Simulation summary

LaYRu4 (R3m) / DFT-r2SCAN / DOS(EF): 1.02 per eV per atom
TaNbAu2 (Cmm2) / DFT-r2SCAN / resistivity–mean free path product along the worst axis: 13.7 ×10⁻¹⁶ Ω m²